First-principles data

Crystal	Case	Theory	Remark	Segregation energy relative to a substitutional site in bulk CuAl₂ (negative = favorable segregation) [eV]
Mn substituting for Al at the metastable Σ5 (310)[001] symmetric tilt grain boundary in θ-CuAl₂	replacing aluminum 1.2 Å from the grain-boundary plane, one solute atom for every 0.91 nm²	DFT (r2SCAN)	not checked against measurements	-0.39